Pt2Si (I4/mmm); r²SCAN (remark: doubtful: it includes the strain energy of another functional's geometry); E_form -0.77 eV/atom; vs experimental value: formation enthalpy = -0.737 eV/atom (298 K)
MgBNi₃ (Pm3̄m); LDA; E_form -0.27 eV/atom
ZrRuNiSi₂ (I4̄m2); WC (remark: doubtful: it includes the strain energy of another functional's geometry); E_form -0.82 eV/atom
NbVC (P3m1); GGA-PBEsol; E_form -0.49 eV/atom
TiNbCN (P3m1); WC; E_form -0.97 eV/atom
zircon-type HfSiO₄; GGA-PBE (remark: doubtful: it includes the strain energy of another functional's geometry); E_form -3.17 eV/atom; vs experimental value: formation enthalpy = -2050.6 kJ/mol (hafnon (zircon structure), 298 K, drop solution calorimetry)